DFT results

Q: What does r2SCAN with spin–orbit coupling give for p-type carriers in tolovkite (IrSbS) (P2_13, no. 198)?
A: The Seebeck coefficient α for a doping density of 1e+18/cm³ at 600 K is 658 uV/K, the Seebeck coefficient α for a doping density of 1e+19/cm³ at 600 K is 460 uV/K, the Seebeck coefficient α for a doping density of 1e+20/cm³ at 600 K is 267 uV/K and the Seebeck coefficient α for a doping density of 1e+21/cm³ at 600 K is 104 uV/K.

Q: What does r²SCAN give for cubic Laves phase DyAl2?
A: The superconducting gap Δ neglecting 4f magnetic moments is 0.20 meV, the superconducting gap spread without 4f moments is 23 %, the London penetration length excluding 4f moments is 66 nm, the superconducting coherence length without 4f magnetic moments is 260 nm, the phonon-enhanced Sommerfeld coefficient is 7.6 mJ/(K² mol of formula units) and the density of states at the Fermi level for both spins is 0.72 per eV per atom.

Task: estimate the r²SCAN result for GaSi23 (Pm-3n, no. 223).
Answer: largest phonon frequency in the Brillouin zone 473 cm⁻¹, average phonon wavenumber 307 cm⁻¹, Debye temperature from the mean lattice vibrational frequency 589 K, width of the largest phonon bandgap 0 cm⁻¹, ZPVE 57.1 meV atom⁻¹ and specific heat at constant volume at 298 K 0.682 J/(g K)

Q: What does r2SCAN+U and HSE06 give for Al3CrO6 (Pc)?
A: The stiffness coefficient c46 is -2.3 GPa.

Q: What does r2SCAN with spin–orbit coupling give for p-type carriers in Ca4P6N12S (I-43m, no. 217)?
A: The Seebeck coefficient α for a doping density of 1e+18/cm³ at 600 K is 796 uV/K, the Seebeck coefficient α for a doping density of 1e+19/cm³ at 600 K is 598 uV/K, the Seebeck coefficient α for a doping density of 1e+20/cm³ at 600 K is 400 uV/K and the Seebeck coefficient α for a doping density of 1e+21/cm³ at 600 K is 207 uV/K.

Q: What does r2SCAN with spin–orbit coupling give for InSb3S6 (P21/m) (remark: The undoped crystal's own electrons and holes change the coefficient by 10 μV/K or more up to 10¹⁸ per cm³ at 900 K, and the second set's often at heavier doping and lower temperature too. Those values hang on the gap, and on giving electrons and holes the same relaxation time. r2SCAN usually makes a gap too narrow. HSE06 gives these bands a gap of 1.72 eV)?
A: The intrinsic Seebeck coefficient at 900 K is -324 uV/K.

Q: What does r2SCAN+rVV10 and r2SCAN give for AgCu3In4Te8 (P1, no. 1) (remark: signs depend on the cell's orientation)?
A: The piezoelectric coefficient d11 is 0.0 pC/N, the piezoelectric coefficient d12 is 0.4 pC/N, the piezoelectric coefficient d13 is -0.4 pC/N, the piezoelectric coefficient d14 is -0.6 pC/N, the piezoelectric coefficient d15 is 0.0 pC/N and the piezoelectric coefficient d16 is 0.1 pC/N.

Task: estimate the r²SCAN result for monticellite (CaMgSiO4) (Pnma).
Answer: wavenumber of the highest-lying longitudinal polar phonon 1048 cm⁻¹

Q: What does r2SCAN with spin–orbit coupling give for conduction electrons in Y2MgF8 (C2/m, no. 12)?
A: The Seebeck coefficient α for a doping density of 1e+18/cm³ at 300 K is -457 uV/K, the Seebeck coefficient α for a doping density of 1e+19/cm³ at 300 K is -267 uV/K, the Seebeck coefficient α for a doping density of 1e+20/cm³ at 300 K is -131 uV/K and the Seebeck coefficient α for a doping density of 1e+21/cm³ at 300 K is -87 uV/K.

Q: What does r2SCAN+rVV10 give for Ba2Bi2O2Se3 (C2/m, no. 12)?
A: The one-dimensional rms displacement of Ba atoms at 298 K is 0.100 Å, the one-dimensional rms displacement of Bi atoms at 298 K is 0.101 Å, the one-dimensional rms displacement of O atoms at 298 K is 0.105 Å and the one-dimensional rms displacement of Se atoms at 298 K is 0.112 Å.

Q: What does r²SCAN give for MgAl10O16 (R3m, no. 160)?
A: The thermal pressure coefficient along the a axis at 300 K is 3.2 MPa/K, the thermal pressure coefficient along the b axis at 300 K is 3.2 MPa/K and the thermal pressure coefficient along the c axis at 300 K is 2.8 MPa/K.

Q: What does r²SCAN give for La3CuO2S3 (Pnma, no. 62) (T = 300 K)?
A: The κ_L along a in a single 100 nm grain is 1.6 W/m-K, the lattice contribution to the thermal conductivity along b within one grain of size 100 nm is 3.4 W/m-K and the intragrain lattice thermal conductivity along c for a grain size of 100 nm is 1.2 W/m-K.

Task: estimate the r²SCAN result for CaBiO(PO4) (P-1) (at 600 K).
Answer: lattice thermal conductivity (κ_l) along [100] 1.6 W/m-K, lattice thermal conductivity along [010] 1.4 W/m-K and c-axis lattice thermal conductivity 1.6 W/m-K

Q: What does r2SCAN+rVV10 give for Cs2GaSb2 (Pnma)?
A: The largest phonon frequency in the Brillouin zone is 251 cm⁻¹, the zone-center wavenumber ν_LO of the highest longitudinal mode is 251 cm⁻¹, the average phonon wavenumber is 90 cm⁻¹, the Debye temperature from the mean lattice vibrational frequency is 173 K, the width of the largest phonon bandgap is 71 cm⁻¹ and the ZPVE is 16.7 meV atom⁻¹.

Q: What does r2SCAN+rVV10 give for Hf2TiS6 (C2/m)?
A: The vibrational free energy F_vib at T = 50 K is 40 meV atom⁻¹, the vibrational free energy F_vib at T = 100 K is 37 meV atom⁻¹, the vibrational free energy F_vib at T = 200 K is 22 meV atom⁻¹, the vibrational free energy F_vib at T = 298 K is -3 meV atom⁻¹, the vibrational free energy F_vib at T = 600 K is -122 meV atom⁻¹ and the vibrational free energy F_vib at T = 1000 K is -337 meV atom⁻¹.

Task: estimate the r²SCAN result for MgZn3Se4 (I-42m) (remark: signs depend on the cell's orientation).
Answer: linear EO (Pockels) coefficient r63 2.02 pm/V and linear EO (Pockels) coefficient r41 1.97 pm/V

Task: estimate the PBEsol result for MnFe3B4 (Pmm2, no. 25).
Answer: electronic mean free path λ at T = 300 K weighted by contribution to the current 5.5 nm and current spin polarization (majority spin positive) 42 %

Q: What does r²SCAN give for RuAsTe (P2_1/c, no. 14)?
A: The clamped-ion dielectric permittivity ε(∞) is 18.1, the lattice contribution to the static dielectric constant is 7.54, the refraction index is 4.25, the birefringence δ is 0.441, the reflectance in the transparent region below the gap is 0.383 and the optical polarizability is 12.1 Å³ per formula unit.

Task: estimate the HSE06 with spin–orbit coupling result for conduction electrons in GaAlP2 (R3m, no. 160).
Answer: Seebeck coefficient α for a doping density of 1e+18/cm³ at 600 K -584 uV/K, Seebeck coefficient α for a doping density of 1e+19/cm³ at 600 K -386 uV/K, Seebeck coefficient α for a doping density of 1e+20/cm³ at 600 K -197 uV/K and Seebeck coefficient α for a doping density of 1e+21/cm³ at 600 K -75 uV/K

Task: estimate the r2SCAN with spin–orbit coupling result for p-type carriers in Ge2OF4 (Cc, no. 9) (remark: The holes are so heavy that they may hop rather than move in bands, which the calculation assumes).
Answer: maximum power factor per unit relaxation time (PF/τ) at 300 K 6.3 ×10¹⁰ W/(m K² s), maximum power factor per unit relaxation time (PF/τ) at 600 K 11 ×10¹⁰ W/(m K² s) and maximum power factor per unit relaxation time (PF/τ) at 900 K 13 ×10¹⁰ W/(m K² s)

Q: What does r²SCAN give for LiLa2NbO6 (P2_1/c, no. 14)?
A: The one-dimensional rms displacement of Li atoms at 298 K is 0.134 Å, the one-dimensional rms displacement of La atoms at 298 K is 0.083 Å, the one-dimensional rms displacement of Nb atoms at 298 K is 0.070 Å and the one-dimensional rms displacement of O atoms at 298 K is 0.092 Å.

Q: What does r²SCAN give for Ag2SeO4 (I-42m, no. 121) (remark: without LO-TO splitting)?
A: The highest optical phonon frequency at Γ is 816 cm⁻¹.

Q: What does r²SCAN give for Al2CS (I-42d)?
A: The largest phonon frequency in the Brillouin zone is 853 cm⁻¹, the zone-center wavenumber ν_LO of the highest longitudinal mode is 853 cm⁻¹, the average phonon wavenumber is 404 cm⁻¹, the Debye temperature from the mean lattice vibrational frequency is 774 K, the width of the largest phonon bandgap is 141 cm⁻¹ and the ZPVE is 75.1 meV atom⁻¹.

Task: estimate the r²SCAN result for PbCl2-type ThS2 (Pnma, no. 62) (remark: without LO-TO splitting).
Answer: highest optical phonon frequency at Γ 334 cm⁻¹